Calculated properties

Calculations on the (212) surface of Pd4Se [P-421c] with r²SCAN yield a surface formation energy of 1.2 J/m².
With r²SCAN, we obtain for the (001) surface plane of Sr14Nb6O29 [P1] (remark: may be polar) a surface formation energy of 0.8 J/m².
With r²SCAN, we obtain for the (13-1) surface plane of Sc11GaAl12N24 [Pm] a surface formation energy of 1.8 J/m².
With r²SCAN, we obtain for the (011) surface plane of Zr4Mo7SeO32 [P1] a surface formation energy of 0.5 J/m².
With r2SCAN+U, we obtain for the (01-12) surface plane of Zn2Fe3CrO8 [R-3m] a surface formation energy of 1.4 J/m².
Calculations on the (211) surface plane of CsCl-type HfRu with r2SCAN+rVV10 yield a surface formation energy of 3.1 J/m².
Calculations on the (111) surface plane of HfPdCuIn [F-43m] with r²SCAN yield a surface formation energy of 1.7 J/m².
Calculations on the (100) surface plane of zircon (ZrSiO4) with r²SCAN yield a surface formation energy of 1.1 J/m².
Calculations on the (10-10) surface plane of ZrFe6Sn6 [P6/mmm] with r²SCAN yield a surface formation energy of 1.2 J/m².
With r²SCAN, we obtain for the (211) surface plane of AgCuZnGeTe4 [I-4] a surface formation energy of 0.3 J/m².
With r2SCAN+rVV10, we obtain for the (001) surface of SiC6P2H18Cl4 [P21/c] a surface formation energy of 0.1 J/m².
Calculations on the (10-11) surface of Nb2Mn3Al [P63/mmc] with r²SCAN yield a surface formation energy of 2.4 J/m².